## Pb3SnGeSi [Cm]
SevenNet-l3i5 (machine-learned potential) results
transverse speed of sound in a polycrystal: 0.989 km/s
elastic Debye temperature: 102.3 K

## Cu6PtNiCo2 [Pm]
PET-OMat-S (machine-learned potential) results
transverse speed of sound in a polycrystal: 2.494 km/s
elastic Debye temperature: 364.1 K

## Cd3Zn2Te3Se2 [Cm]
PBEsol results
transverse speed of sound in a polycrystal: 1.760 km/s
elastic Debye temperature: 191.4 K
hole mass (harmonic mean over directions): 0.148 m_e

## Li4OBrCl [Cmcm]
MACE-MPA-0 (machine-learned potential) results
transverse speed of sound in a polycrystal: 2.416 km/s
elastic Debye temperature: 329.5 K

## Ba4Sr2AlGaO2 [I4/mmm]
HISS results
transverse speed of sound in a polycrystal: 2.268 km/s
elastic Debye temperature: 238.9 K

## MnLiNaI3Br [P1]
PET-OMat-S (machine-learned potential) results
transverse speed of sound in a polycrystal: 0.853 km/s
elastic Debye temperature: 83.09 K

## Ga2AuAg7Sb [Cm]
MACE-MPA-0 (machine-learned potential) results
transverse speed of sound in a polycrystal: 1.202 km/s
elastic Debye temperature: 153.5 K

## Pd8Fe [I4/mmm]
PBEsol results
transverse speed of sound in a polycrystal: 2.465 km/s
elastic Debye temperature: 339.7 K

## ordered AgGe2As1.5P1.5 [P1]
SevenNet-0 (machine-learned potential) results
transverse speed of sound in a polycrystal: 1.565 km/s
elastic Debye temperature: 185.6 K

## GaAgSTe [Cc]
PBEsol results
transverse speed of sound in a polycrystal: 1.871 km/s
elastic Debye temperature: 214.1 K

## Hg4Au3AgSe2S2 [P1]
PET-MAD-S 1.6 (machine-learned potential) results
remark: doubtful: it relaxed to a cell whose proportions differ from the given one's by over 8%
transverse speed of sound in a polycrystal: 0.705 km/s
elastic Debye temperature: 80.60 K

## ordered MgGeP0.5Sb0.5As [C2]
r2SCAN results
transverse speed of sound in a polycrystal: 2.627 km/s
elastic Debye temperature: 296.8 K

## Zr6TeSe5 [P-62m]
r2SCAN results
transverse speed of sound in a polycrystal: 3.085 km/s
elastic Debye temperature: 371.7 K

## Lu2ZrO5 [Cmcm]
PBEsol results
transverse speed of sound in a polycrystal: 2.746 km/s
elastic Debye temperature: 374.3 K

## Ni9Nb4Ti2 [Cm]
PET-OMat-S (machine-learned potential) results
transverse speed of sound in a polycrystal: 2.427 km/s
elastic Debye temperature: 342.9 K

## AgYSrSe3 [P21/m]
PBEsol results
transverse speed of sound in a polycrystal: 2.129 km/s
elastic Debye temperature: 240.4 K

## ordered YPt5Al1.5Ga0.5 [Amm2]
PET-OMAD-S (machine-learned potential) results
transverse speed of sound in a polycrystal: 2.181 km/s
elastic Debye temperature: 291.5 K

## Ti2Pt2CoCu3 [Pm]
PET-OMat-S (machine-learned potential) results
transverse speed of sound in a polycrystal: 2.439 km/s
elastic Debye temperature: 341.4 K

## ordered Cd0.75Hg0.25S0.75Se0.25 [Cm]
PBEsol results
transverse speed of sound in a polycrystal: 1.677 km/s
elastic Debye temperature: 190.9 K

## Hf3Cd2HgGa6 [C2/m]
MACE-MPA-0 (machine-learned potential) results
transverse speed of sound in a polycrystal: 2.027 km/s
elastic Debye temperature: 255.8 K

## Ti5Co7 [P-3m1]
r2SCAN results
remark: doubtful
transverse speed of sound in a polycrystal: 2.540 km/s
elastic Debye temperature: 364.1 K

## MoZrHfSi2 [Cmmm]
r2SCAN results
transverse speed of sound in a polycrystal: 3.701 km/s
elastic Debye temperature: 476.2 K

## CuAuRb2Te2 [C2/m]
PBEsol results
transverse speed of sound in a polycrystal: 0.907 km/s
elastic Debye temperature: 90.54 K

## NiIrY2 [Amm2]
PBEsol results
transverse speed of sound in a polycrystal: 1.964 km/s
elastic Debye temperature: 241.4 K